DFT results

Q: What does GGA-PBE give for LaRuSi3 in I4mm, tetragonal?
A: The formation energy is -0.71 eV per atom.

Task: estimate the GGA-PBEsol result for GdLuO3 in R3c, rhombohedral.
Answer: static dielectric constant κ 17.1

Q: What does r²SCAN give for BaGeO2 in Cc?
A: The cell volume per atom is 18.9 A^3/atom.

Task: estimate the GGA-PBE result for K2LiS3Sb in Cc, monoclinic.
Answer: cell volume per atom 28.6 A^3/atom

Q: What does r2SCAN+rVV10 give for I3MoNe in P-6, hexagonal?
A: The net magnetization is 0.00 μB/atom.

Q: What does r2SCAN+rVV10 give for calcium diiodide in Pnnm, orthorhombic?
A: The crystal density is 4.02 g/cc, the signed distance to the hull of all other phases (positive above) is 34 meV per atom and the cohesion energy is 3.52 eV per atom.
In the lab, CaI2 (P-3m1) shows a density of 3.956 g/cm³ and a cohesive energy of 224.7 kcal/mol.

Q: What does GGA-PBE give for BaZn2Sb2 in Pnma?
A: The crystal density is 5.96 g/cc, the signed distance to the hull of all other phases (positive above) is -48 meV per atom, the cohesion energy is 2.44 eV per atom and the DOS at the Fermi level is 0.04 per eV per atom.

Task: estimate the r²SCAN result for MnPa2Si4 in Amm2, orthorhombic.
Answer: calculated electronic band gap 0.00 eV

Q: What does r²SCAN give for MnNiO5P in C2/c, monoclinic?
A: The net magnetization is 0.25 μB/atom.

Q: What does r²SCAN give for Ge2LiPdY in I-4m2, tetragonal?
A: The cell volume per atom is 17.8 A^3/atom.

Task: estimate the r²SCAN result for Li3Ni4O7 in R3, rhombohedral.
Answer: cell volume per atom 8.4 A^3/atom

Q: What does r2SCAN+U give for Fe5(OH)4F6 in P-1?
A: The largest atomic magnetic moment is 3.49 μ_B, the magnetic polarization J is 0.72 T and the E(lowest non-FM order) − E(FM) is -11.4 meV per magnetic atom.